First-principles data

## 4H-SiC, Si–vacancy complex (Si_C–v_C), polytype: 4H, charge: +1, electron spin: 1/2, sites: quasi-cubic C + quasi-cubic C, symmetry: ~C1
PBEsol on HSE06 geometries results
total spin-up minus spin-down population of the C atoms: 0.37 electrons
total spin-up minus spin-down population of the Si atoms: 0.63 electrons